Calculated properties

1. SrY2S4 (#63), hole transport: r2SCAN + spin-orbit coupling peak τ-scaled power factor σS²/τ at 600 K 17 ×10¹⁰ W/(m K² s)
2. BS2 (#14), hole transport: r2SCAN + spin-orbit coupling peak τ-scaled power factor σS²/τ at 600 K 23 ×10¹⁰ W/(m K² s), peak τ-scaled power factor σS²/τ at 900 K 27 ×10¹⁰ W/(m K² s)
3. La2YInO6 (P21/c), electrons: HSE06 + spin-orbit coupling (PF/τ)_max (300 K, abs(S) ≥ 100 μV/K) 2.9 ×10¹⁰ W/(m K² s)
4. YbPo (#225), hole transport: HSE06 + spin-orbit coupling peak τ-scaled power factor σS²/τ at 300 K 3.4 ×10¹⁰ W/(m K² s), peak τ-scaled power factor σS²/τ at 600 K 8.8 ×10¹⁰ W/(m K² s)
5. YCuSeS (P3m1), holes: HSE06 + spin-orbit coupling (PF/τ)_max (300 K, abs(S) ≥ 100 μV/K) 6.4 ×10¹⁰ W/(m K² s), (PF/τ)_max (600 K, abs(S) ≥ 100 μV/K) 27 ×10¹⁰ W/(m K² s)
6. Rb2PtCl6 (#225), hole transport: HSE06 + spin-orbit coupling peak τ-scaled power factor σS²/τ at 300 K 14 ×10¹⁰ W/(m K² s), peak τ-scaled power factor σS²/τ at 600 K 17 ×10¹⁰ W/(m K² s), peak τ-scaled power factor σS²/τ at 900 K 19 ×10¹⁰ W/(m K² s)
7. Ga4AlSb5 (#160), hole transport: r2SCAN + spin-orbit coupling (remark: The undoped crystal's own electrons and holes change the coefficient by 10 μV/K or more up to 10¹⁸ per cm³ at 600 K and up to 10¹⁹ at 900 K, and the second set's often at heavier doping and lower temperature too. Those values, of which some even have their sign reversed, hang on the gap, and on giving electrons and holes the same relaxation time. r2SCAN usually makes a gap too narrow. HSE06 gives these bands a gap of 0.76 eV) peak τ-scaled power factor σS²/τ at 600 K 13 ×10¹⁰ W/(m K² s), peak τ-scaled power factor σS²/τ at 900 K 27 ×10¹⁰ W/(m K² s)
8. Ba(SCN)Cl (P21/m), electrons: HSE06 + spin-orbit coupling peak τ-scaled power factor σS²/τ at 600 K 24 ×10¹⁰ W/(m K² s), peak τ-scaled power factor σS²/τ at 900 K 31 ×10¹⁰ W/(m K² s)
9. Ba2LaTaO6 (#14), hole transport: r2SCAN + spin-orbit coupling peak τ-scaled power factor σS²/τ at 900 K 39 ×10¹⁰ W/(m K² s)
10. Bi3O2Se3 (I4/mmm), holes: r2SCAN + spin-orbit coupling (remark: The undoped crystal's own electrons and holes change the coefficient by 10 μV/K or more up to 10¹⁹ per cm³ at 300 K, up to 10²⁰ at 600 K and up to 10²⁰ at 900 K, and the second set's often at heavier doping and lower temperature too. Those values, of which some even have their sign reversed, hang on the gap, and on giving electrons and holes the same relaxation time. r2SCAN usually makes a gap too narrow) peak τ-scaled power factor σS²/τ at 300 K 15 ×10¹⁰ W/(m K² s), peak τ-scaled power factor σS²/τ at 600 K 31 ×10¹⁰ W/(m K² s), peak τ-scaled power factor σS²/τ at 900 K 41 ×10¹⁰ W/(m K² s)
11. Na2BeB2O5 (#15), hole transport: HSE06 + spin-orbit coupling (remark: The holes are so heavy that they may hop rather than move in bands, which the calculation assumes) peak τ-scaled power factor σS²/τ at 300 K 13 ×10¹⁰ W/(m K² s), peak τ-scaled power factor σS²/τ at 600 K 16 ×10¹⁰ W/(m K² s), peak τ-scaled power factor σS²/τ at 900 K 17 ×10¹⁰ W/(m K² s)
12. Sc2TiRh5B2 (#127), electrons in the conduction band: r2SCAN + spin-orbit coupling (remark: The undoped crystal's own electrons and holes change the coefficient by 10 μV/K or more up to 10²¹ per cm³ at 300 K, up to 10²¹ at 600 K and up to 10²¹ at 900 K, and the second set's often at heavier doping and lower temperature too. Those values hang on the overlap, and on giving electrons and holes the same relaxation time. r2SCAN can close a real gap) peak τ-scaled power factor σS²/τ at 900 K 3.7 ×10¹⁰ W/(m K² s)
13. Na14Cd2O9 (#147), hole transport: r2SCAN + spin-orbit coupling (remark: The holes are so heavy that they may hop rather than move in bands, which the calculation assumes) peak τ-scaled power factor σS²/τ at 300 K 5.9 ×10¹⁰ W/(m K² s), peak τ-scaled power factor σS²/τ at 600 K 7.3 ×10¹⁰ W/(m K² s), peak τ-scaled power factor σS²/τ at 900 K 7.6 ×10¹⁰ W/(m K² s)
14. CdIn4P4Se (#160), hole transport: r2SCAN + spin-orbit coupling (remark: The undoped crystal's own electrons and holes change the coefficient by 10 μV/K or more up to 10¹⁸ per cm³ at 900 K, and the second set's often at heavier doping and lower temperature too. Those values hang on the gap, and on giving electrons and holes the same relaxation time. r2SCAN usually makes a gap too narrow. HSE06 gives these bands a gap of 1.24 eV) peak τ-scaled power factor σS²/τ at 900 K 36 ×10¹⁰ W/(m K² s)
15. SbS (P-3m1), holes: r2SCAN + spin-orbit coupling (remark: The undoped crystal's own electrons and holes change the coefficient by 10 μV/K or more up to 10²⁰ per cm³ at 300 K, up to 10²⁰ at 600 K and up to 10²⁰ at 900 K, and the second set's often at heavier doping and lower temperature too. Those values, of which some even have their sign reversed, hang on the gap, and on giving electrons and holes the same relaxation time. r2SCAN usually makes a gap too narrow. HSE06 gives these bands a gap of 0.05 eV) peak τ-scaled power factor σS²/τ at 300 K 2.4 ×10¹⁰ W/(m K² s), peak τ-scaled power factor σS²/τ at 600 K 4.6 ×10¹⁰ W/(m K² s), peak τ-scaled power factor σS²/τ at 900 K 6.8 ×10¹⁰ W/(m K² s)
16. hexagonal Ge2Sb2Te5 (P-3m1), holes: r2SCAN + spin-orbit coupling (remark: The undoped crystal's own electrons and holes change the coefficient by 10 μV/K or more up to 10¹⁹ per cm³ at 300 K, up to 10²⁰ at 600 K and up to 10²⁰ at 900 K, and the second set's often at heavier doping and lower temperature too. Those values, of which some even have their sign reversed, hang on the gap, and on giving electrons and holes the same relaxation time. r2SCAN usually makes a gap too narrow) peak τ-scaled power factor σS²/τ at 900 K 8.9 ×10¹⁰ W/(m K² s)
17. BaLa2O4 (#62), hole transport: HSE06 + spin-orbit coupling peak τ-scaled power factor σS²/τ at 300 K 8.0 ×10¹⁰ W/(m K² s), peak τ-scaled power factor σS²/τ at 600 K 13 ×10¹⁰ W/(m K² s), peak τ-scaled power factor σS²/τ at 900 K 14 ×10¹⁰ W/(m K² s)
18. delta-GaSe (P63mc), electrons: r2SCAN + spin-orbit coupling peak τ-scaled power factor σS²/τ at 300 K 18 ×10¹⁰ W/(m K² s), peak τ-scaled power factor σS²/τ at 600 K 53 ×10¹⁰ W/(m K² s), peak τ-scaled power factor σS²/τ at 900 K 92 ×10¹⁰ W/(m K² s)
19. In4Sb2S9 (#165), hole transport: HSE06 + spin-orbit coupling peak τ-scaled power factor σS²/τ at 300 K 21 ×10¹⁰ W/(m K² s), peak τ-scaled power factor σS²/τ at 600 K 28 ×10¹⁰ W/(m K² s), peak τ-scaled power factor σS²/τ at 900 K 30 ×10¹⁰ W/(m K² s)
20. Mg4CdTe5 (#156), electrons in the conduction band: r2SCAN + spin-orbit coupling (PF/τ)_max (600 K, abs(S) ≥ 100 μV/K) 2.8 ×10¹⁰ W/(m K² s)
21. La3YS6 (#148), hole transport: r2SCAN + spin-orbit coupling peak τ-scaled power factor σS²/τ at 300 K 8.5 ×10¹⁰ W/(m K² s), peak τ-scaled power factor σS²/τ at 600 K 14 ×10¹⁰ W/(m K² s), peak τ-scaled power factor σS²/τ at 900 K 17 ×10¹⁰ W/(m K² s)
22. AlVO4 (#2), hole transport: HSE06 + spin-orbit coupling (remark: The holes are so heavy that they may hop rather than move in bands, which the calculation assumes) peak τ-scaled power factor σS²/τ at 600 K 7.3 ×10¹⁰ W/(m K² s), peak τ-scaled power factor σS²/τ at 900 K 7.9 ×10¹⁰ W/(m K² s)
23. Ba2RhTeO6 (#166), hole transport: HSE06 + spin-orbit coupling peak τ-scaled power factor σS²/τ at 300 K 12 ×10¹⁰ W/(m K² s), peak τ-scaled power factor σS²/τ at 600 K 22 ×10¹⁰ W/(m K² s), peak τ-scaled power factor σS²/τ at 900 K 31 ×10¹⁰ W/(m K² s)
24. Ca2Ge7O16 (#117), hole transport: HSE06 + spin-orbit coupling (remark: The holes are so heavy that they may hop rather than move in bands, which the calculation assumes) peak τ-scaled power factor σS²/τ at 300 K 7.1 ×10¹⁰ W/(m K² s)
25. C3H10CaCl2N2O4 (P-1), holes: r2SCAN + spin-orbit coupling (remark: The holes are so heavy that they may hop rather than move in bands, which the calculation assumes) peak τ-scaled power factor σS²/τ at 300 K 5.3 ×10¹⁰ W/(m K² s), peak τ-scaled power factor σS²/τ at 600 K 5.4 ×10¹⁰ W/(m K² s), peak τ-scaled power factor σS²/τ at 900 K 5.1 ×10¹⁰ W/(m K² s)
26. Cu2MgSn3S8 (#166), hole transport: HSE06 + spin-orbit coupling peak τ-scaled power factor σS²/τ at 300 K 40 ×10¹⁰ W/(m K² s), peak τ-scaled power factor σS²/τ at 600 K 61 ×10¹⁰ W/(m K² s), peak τ-scaled power factor σS²/τ at 900 K 71 ×10¹⁰ W/(m K² s)
27. CaTe2O5 (#14), hole transport: r2SCAN + spin-orbit coupling (remark: The holes are so heavy that they may hop rather than move in bands, which the calculation assumes) peak τ-scaled power factor σS²/τ at 300 K 6.3 ×10¹⁰ W/(m K² s), peak τ-scaled power factor σS²/τ at 600 K 7.7 ×10¹⁰ W/(m K² s), peak τ-scaled power factor σS²/τ at 900 K 8.4 ×10¹⁰ W/(m K² s)
28. LiSrAs (Pnma), holes: HSE06 + spin-orbit coupling (PF/τ)_max (900 K, abs(S) ≥ 100 μV/K) 27 ×10¹⁰ W/(m K² s)
29. CaAu2O4 (#88), hole transport: HSE06 + spin-orbit coupling peak τ-scaled power factor σS²/τ at 300 K 11 ×10¹⁰ W/(m K² s), peak τ-scaled power factor σS²/τ at 600 K 27 ×10¹⁰ W/(m K² s), peak τ-scaled power factor σS²/τ at 900 K 33 ×10¹⁰ W/(m K² s)
30. SnGe4Te4Se (#160), hole transport: r2SCAN + spin-orbit coupling (remark: The undoped crystal's own electrons and holes change the coefficient by 10 μV/K or more up to 10¹⁸ per cm³ at 600 K and up to 10¹⁹ at 900 K, and the second set's often at heavier doping and lower temperature too. Those values hang on the gap, and on giving electrons and holes the same relaxation time. r2SCAN usually makes a gap too narrow. HSE06 gives these bands a gap of 0.61 eV) peak τ-scaled power factor σS²/τ at 600 K 53 ×10¹⁰ W/(m K² s), peak τ-scaled power factor σS²/τ at 900 K 88 ×10¹⁰ W/(m K² s)
31. Cu2BeSiS4 (#121), electrons in the conduction band: HSE06 + spin-orbit coupling peak τ-scaled power factor σS²/τ at 300 K 24 ×10¹⁰ W/(m K² s), peak τ-scaled power factor σS²/τ at 600 K 74 ×10¹⁰ W/(m K² s), peak τ-scaled power factor σS²/τ at 900 K 120 ×10¹⁰ W/(m K² s)
32. NaBeB3O6 (#33), hole transport: r2SCAN + spin-orbit coupling (remark: The holes are so heavy that they may hop rather than move in bands, which the calculation assumes) peak τ-scaled power factor σS²/τ at 300 K 7.9 ×10¹⁰ W/(m K² s), peak τ-scaled power factor σS²/τ at 600 K 7.2 ×10¹⁰ W/(m K² s)